We ran HSE06 on a H–O defect pair (H(i)–O(i)) in low quartz (silica) (charge 0, spin 1/2, about C1 symmetry, nucleus: Si with 4 O at 1.59 to 1.63 Å, 3.14 Å from the atom with the most spin) (remark: the isotropic part lacks core polarization) and found that its smallest-magnitude principal value of the ²⁹Si hyperfine tensor is 1.32 MHz, its ²⁹Si A-tensor principal component of second-largest magnitude is 2.00 MHz and its silicon-29 hyperfine interaction along the principal axis of strongest coupling is 2.69 MHz.

When a Si–vacancy defect pair (Si(N)–V(N)) in β-silicon nitride (space group P63/m) (charge -1, spin 1/2, on the N site with 3 Si at a mean 1.74 Å and the N site with 3 Si at a mean 1.74 Å, about C1 symmetry, nucleus: Si with 3 Si at 2.17 to 2.21 Å, part of the defect, 2.54 Å from the atom with the most spin) is calculated with HSE06 (remark: this charge is never the stable one; the isotropic part lacks core polarization), the smallest-magnitude principal value of the ²⁹Si hyperfine tensor is -145 MHz, the ²⁹Si A-tensor principal component of second-largest magnitude is -159 MHz and the silicon-29 hyperfine interaction along the principal axis of strongest coupling is -168 MHz.

We ran HSE06 on an As–Zn defect pair (As(Si)–Zn(Si)) in diamond cubic silicon (space group Fd-3m) (charge +1, spin 1, about C3v symmetry, nucleus: Si with 4 Si at 2.35 to 2.36 Å, 5.95 Å from the atom with the most spin, mean of 3 alike) (remark: the ground state is unsure; probably depends on the cell's size; the isotropic part lacks core polarization) and found that its smallest-magnitude principal value of the ²⁹Si hyperfine tensor is -1.19 MHz, its ²⁹Si A-tensor principal component of second-largest magnitude is -1.35 MHz and its silicon-29 hyperfine interaction along the principal axis of strongest coupling is -6.81 MHz.

We ran HSE06 on a vacancy of C next to a vacancy of C in 4H-SiC (space group P63mc) (4H polytype, charge -1, spin 1/2, on the quasi-cubic site of C and the quasi-cubic site of C, about C1 symmetry, nucleus: Si with 4 C at 1.88 to 1.89 Å, 3.05 Å from the atom with the most spin) (remark: the isotropic part lacks core polarization) and found that its smallest-magnitude principal value of the ²⁹Si hyperfine tensor is -24.0 MHz, its ²⁹Si A-tensor principal component of second-largest magnitude is -24.7 MHz and its silicon-29 hyperfine interaction along the principal axis of strongest coupling is -31.3 MHz.

When Ti on Si's site in Si2N2O (space group Cmc21) (charge -2, spin 1, about C1 symmetry, nucleus: Si with 1 O at 1.64 Å and 3 N at 1.64 to 1.75 Å, 3.01 Å from the atom with the most spin) is calculated with HSE06 (remark: this charge is never the stable one; the ground state is unsure; the isotropic part lacks core polarization), the smallest-magnitude principal value of the ²⁹Si hyperfine tensor is -13.8 MHz, the ²⁹Si A-tensor principal component of second-largest magnitude is -14.8 MHz and the silicon-29 hyperfine interaction along the principal axis of strongest coupling is -15.9 MHz.

We ran HSE06 on a B–vacancy defect pair (B(Ge)–V(Si)) in zinc-blende SiGe (an ordered alloy, charge -1, spin 1, about C3v symmetry, nucleus: Si with 4 Ge at 2.40 to 2.41 Å, 6.17 Å from the atom with the most spin, mean of 3 alike) (remark: the ground state is unsure; the isotropic part lacks core polarization) and found that its smallest-magnitude principal value of the ²⁹Si hyperfine tensor is -4.04 MHz, its ²⁹Si A-tensor principal component of second-largest magnitude is -4.25 MHz and its silicon-29 hyperfine interaction along the principal axis of strongest coupling is -6.23 MHz.

When Si on Ga's site next to a vacancy of Ga in β-Ga2O3 (space group C2/m) (charge -1, spin 1/2, on the Ga site with 4 O at a mean 1.84 Å and the Ga site with 4 O at a mean 1.84 Å, about Cs symmetry, nucleus: Si with 6 O at 1.74 to 1.86 Å, part of the defect, 3.82 Å from the atom with the most spin) is calculated with HSE06 (remark: this charge is never the stable one; the isotropic part lacks core polarization), the smallest-magnitude principal value of the ²⁹Si hyperfine tensor is 0.24 MHz, the ²⁹Si A-tensor principal component of second-largest magnitude is 1.07 MHz and the silicon-29 hyperfine interaction along the principal axis of strongest coupling is 1.10 MHz.